Computed values

In-Ga-Zn oxide (amorphous, 2:1:2 metal atomic ratio), O atom (bonded to 3 In and 1 Zn; 3.76 Å from the defect) at interstitial H (charge -1; as a hydroxyl; nearest metals In at 2.6 Å, In at 2.7 Å, Ga at 2.7 Å, In at 2.8 Å and In at 3.0 Å); HSE06 on r²SCAN geometries (remark: such values missed their lab check; a learned potential made the glass; it may ionize in a larger cell; metals trap two of the electrons, and in HSE06 such forms are almost never as stable as charge +1; includes a lasting rearrangement of the glass); C_Q (e²qQ/h) of ¹⁷O: -3.22 MHz
Ge(111):H (1 H per top Ge), etch step (*Ge)3GeH + MeOH(g) → (*Ge)3Ge(OCH3) + H2(g) (MeOH replacing H), cell area 1.25 nm²; r²SCAN+rVV10 (remark: this method missed its lab check on barriers); activation energy from the adsorbed state: 1.64 eV; transition-state energy relative to the separated reactants: 1.43 eV; reverse activation energy relative to the adsorbed products: 1.62 eV; overall barrier height (greatest energy of any state above any preceding one, desorption steps included): 1.64 eV
the reaction Ir(EtCp)(cod)* → Ir(cyclo[CCH2CH2CHCHCH2CH2CH])(EtCp)* + H* on Ir(100), cod: 1,5-cyclooctadiene; harmonic transition-state theory on optB88-vdW//rev-vdW-DF2 (remark: the same calculation in rev-vdW-DF2 missed its lab check on barriers); log10 of the rate constant of the forward reaction in s⁻¹ at 200 °C: 7.6; log10 of the rate constant of the forward reaction in s⁻¹ at 300 °C: 8.6; log10 of the rate constant of the forward reaction in s⁻¹ at 400 °C: 9.3; common logarithm of the reaction probability per molecule striking the surface from the gas at 300 °C: 0.0
reaction C2H2* → 2 CH* on Si/Ti-terminated C54-TiSi2(131) (axes a < b < c); RPBE//rev-vdW-DF2; Ea from the adsorbed reactant: 1.25 eV; apparent activation energy relative to the gas-phase reactant: -1.00 eV